DFT results

Task: estimate the r2SCAN+rVV10 result for triclinic Na₂ZrSn₂O₇ [P1̄].
Answer: D_calc 4.82 g cm⁻³, energy above the lowest-energy combination of other phases 120 meV/atom and atomization energy per atom 5.24 eV/atom

Q: What does r²SCAN give for Nb2AuC [R-3m]?
A: The D_calc is 10.93 g cm⁻³, the energy above the lowest-energy combination of other phases is 8 meV/atom, the atomization energy per atom is 6.44 eV/atom and the DOS at the Fermi level is 0.46 per eV per atom.

Q: What does r2SCAN+rVV10 give for orthorhombic K₂LuHfO₃N [Pnma]?
A: The D_calc is 6.98 g cm⁻³, the energy above the lowest-energy combination of other phases is 19 meV/atom and the atomization energy per atom is 5.94 eV/atom.

Task: estimate the r²SCAN result for monoclinic Zn₆BeAl₁₀GeO₂₄ [C2].
Answer: D_calc 4.75 g cm⁻³ and atomization energy per atom 5.58 eV/atom

Task: estimate the r²SCAN result for monoclinic TaN (tantalum mononitride) [Pm].
Answer: D_calc 14.60 g cm⁻³, energy above the lowest-energy combination of other phases 28 meV/atom, atomization energy per atom 7.70 eV/atom and DOS at the Fermi level 0.08 per eV per atom
Measurements on TaN (hexagonal, P-62m) find a cohesive energy of 7.8 eV per atom (atomization enthalpy at 298 K, thermochemical cycle). Measurements on TaN (phase not stated) find a density of 14.4 g/cm³.

Q: What does r2SCAN+rVV10 give for monoclinic GdIn₇Se₁₉S [P2₁]?
A: The D_calc is 5.22 g cm⁻³, the energy above the lowest-energy combination of other phases is 85 meV/atom and the atomization energy per atom is 3.30 eV/atom.

Task: estimate the r2SCAN+U result for monoclinic Mo₈O₂₃ [P2/c].
Answer: D_calc 4.25 g cm⁻³ and energy above the lowest-energy combination of other phases 1 meV/atom

Task: estimate the r²SCAN result for monoclinic Sc₅GeS₅ [C2/m].
Answer: D_calc 3.48 g cm⁻³, energy above the lowest-energy combination of other phases 6 meV/atom, atomization energy per atom 5.50 eV/atom and DOS at the Fermi level 0.21 per eV per atom